First-principles data

With r2SCAN-D4/SMD//B3LYP-D4, we obtain for the combined attack of H₃PO₄(aq) and H₃O⁺(aq) that cleaves the Si–N bond in silicon nitride modeled as the cluster Si(OH)₂F-NHSiH₃ (3 further explicit waters, etchant at 1 mol/L, its parts already together, associative path) (remark: this method missed its lab check; ωB97M-V's Si-N barriers are far below those from measured etch rates) a Gibbs free energy barrier at 25 °C (largest rise from the reactants or any preceding minimum) of 29.0 kJ/mol and a decadic logarithm of the Eyring–Polanyi rate per bond in s⁻¹ at 25 °C with the pre-formed etchant complex at 1 mol dm⁻³ of 7.7.